{"compound": "IrPdGe2", "space_group": "Pmn21, no. 31", "system": "point defect B_i^{×}, 32-site supercell", "method": "GGA-PBEsol", "electronic DOS in a window of about ±0.4 eV centered on the Fermi energy [states/eV per atom]": 0.291}
{"compound": "Mn3CoIr2Si6", "space_group": "C2/m, no. 12", "method": "MACE-MPA-0 (machine-learned potential)", "Hill shear modulus [GPa]": 72.05, "E_Hill [GPa]": 196.7, "maximum zone-centre vibrational frequency of the computational cell [1/cm]": 342.3, "mixing enthalpy with respect to P4/mmm MnCoSi2 and P4/mmm MnIrSi2 [meV/atom]": 2.945, "Poisson's ratio (Hill)": 0.365, "speed of sound (longitudinal, polycrystalline) [km/s]": 5.993}
{"compound": "BaMgO2", "space_group": "Pnma, no. 62", "system": "(001)-oriented surface, d_slab = 12.0 Å", "method": "r²SCAN", "E_vac − E_CBM [eV]": 1.5}
{"compound": "LuPtSn", "space_group": "P31m, no. 157", "system": "point defect Sn_Pt^{×} (next to 3 Lu and 6 Sn), vs. pure elements, 27 atoms/cell", "method": "r²SCAN+D3(BJ)-ATM+SOC", "remark": "doubtful: it includes the strain energy of another functional's geometry", "energy of formation [eV]": 3.2}
{"compound": "PtNi3", "space_group": "I4/mmm, no. 139", "method": "r²SCAN", "electronic DOS in a window of about ±0.2 eV centered on the Fermi energy [states/eV per atom]": 1.177, "spin polarization around the Fermi energy [%]": -79.49, "maximum spin magnetic moment on a single atom [μ_B]": 0.866}
{"compound": "Sc4ZrNi5", "space_group": "P4/mmm, no. 123", "system": "(101)-oriented surface, d_slab = 6.1 Å", "method": "HSE", "computed bandgap [eV]": 0.0}
{"compound": "NiCu3Al2", "space_group": "P3m1, no. 156", "system": "point defect Zn_Al (site 1 of 4), 8.33% Zn substitution", "method": "r²SCAN", "remark": "doubtful: the cells may be in different spin or electronic states, so their differences needn't come from the stated change", "electronic DOS in a window of about ±0.4 eV centered on the Fermi energy [states/eV per atom]": 0.473, "net spin magnetic moment per cell [μ_B]": 1.549}
{"compound": "CdIn2S2Se2", "space_group": "C2, no. 5", "system": "point defect Al_In (site 1 of 2), 1 of 10 replaced", "method": "DFT-LDA", "computed widest gap in the density of states around E_F [eV]": 1.220, "computed energy gap between occupied and unoccupied states [eV]": 1.220, "lab value": "undoped CdIn2S2Se2 (phase not stated): band gap 1.95 eV (298 K)"}
{"compound": "epsilon-indium monoselenide", "space_group": "P-6m2, no. 187", "system": "point defect Bi_Se (site 1 of 2), 1 of 16 replaced", "method": "PBEsol+D3", "computed energy gap between occupied and unoccupied states [eV]": 0.000}
{"compound": "CoPt", "space_group": "P-3m1, no. 164", "system": "(10-10)-oriented surface, d_slab = 9.2 Å", "method": "HSE", "remark": "doubtful: the cells may differ in a second way, such as a distortion that only some of them made, so their differences needn't come from the stated change", "electronic DOS in a window of about ±0.2 eV centered on the Fermi energy [states/eV per atom]": 0.368, "spin polarization around the Fermi energy [%]": -23.47, "maximum spin magnetic moment on a single atom [μ_B]": 2.262}
{"compound": "CaNi2O5", "space_group": "Cmcm, no. 63", "method": "HSE", "remark": "not the ground state", "maximum spin magnetic moment on a single atom [μ_B]": 1.370}
{"compound": "Mg4Pd6SnPb", "space_group": "C2/m, no. 12", "method": "PET-OMAD-S (machine-learned potential)", "Hill shear modulus [GPa]": 30.07, "E_Hill [GPa]": 82.41, "maximum zone-centre vibrational frequency of the computational cell [1/cm]": 273.2, "mixing enthalpy with respect to P-3m1 Mg2Pd3Sn and P-3m1 Mg2Pd3Pb [meV/atom]": 0.056, "Poisson's ratio (Hill)": 0.370, "speed of sound (longitudinal, polycrystalline) [km/s]": 4.044}
{"compound": "Ruddlesden-Popper Ba2ZrO4", "system": "point defect Ti_Zr, 1 of 5 replaced", "method": "HSE", "substitutional energy [eV]": 0.8}
{"compound": "Sr2Ag", "system": "(101)-oriented film, ≈10-Å-thick layer", "method": "SOGGA", "electron work function [eV]": 2.6}
{"compound": "RhCo2Al4", "space_group": "R-3m", "system": "neutral Rh vacancy, 28-atom cell, from the pure elements", "method": "GGA-PBEsol", "energy of formation [eV]": 2.6}
{"compound": "Cd3Zn2SeTe4", "space_group": "Imm2, no. 44", "system": "(010)-oriented surface, d_slab = 6.6 Å", "method": "HSE", "E_vac − E_CBM [eV]": 3.6}
{"compound": "Ru2PtAg", "space_group": "R3m, no. 160", "system": "(11-20)-oriented surface, d_slab = 8.1 Å", "method": "GGA-PBEsol", "surface formation energy [J/m^2]": 2.4}
{"compound": "MoZn3", "space_group": "P63/mmc", "system": "(0001) surface, 11.1 Å film", "method": "r²SCAN+D3(BJ)-ATM", "surface formation energy [J/m^2]": 2.1}
{"compound": "TiW4", "space_group": "I4/m, no. 87", "method": "GGA-PBEsol", "elastic modulus C33 [GPa]": 467.3, "elastic modulus C44 [GPa]": 105.2, "Poisson's ratio (Hill)": 0.314, "speed of sound (longitudinal, polycrystalline) [km/s]": 5.050, "transverse elastic wave velocity in the polycrystal [km/s]": 2.629, "elastic Debye temperature θ_D [K]": 350.8}
{"compound": "ZrSn2Se6", "space_group": "P-3m1", "system": "Cl substituting for Se (site 3 of 3), 1 in 24", "method": "DFT-LDA", "substitutional energy [eV]": -1.0}
{"compound": "Y3NiAl3", "space_group": "P-1, no. 2", "system": "point defect Co_Ni, 1 of 4 replaced", "method": "MACE-MPA-0 (machine-learned potential)", "substitutional energy [eV]": 0.3}
{"compound": "CaSc2Zn9", "space_group": "C2/m", "system": "(100) surface, 12.8 Å film", "method": "GGA-PBEsol", "surface formation energy [J/m^2]": 1.3}
{"compound": "HgZn4SeTe4", "space_group": "Cm, no. 8", "method": "HSE", "computed bandgap [eV]": 0.8}
{"compound": "KNaLaNbO5", "space_group": "P4/nmm, no. 129", "system": "(100)-oriented surface, d_slab = 5.8 Å", "method": "GGA-PBEsol", "computed minimum vertical band gap [eV]": 3.011}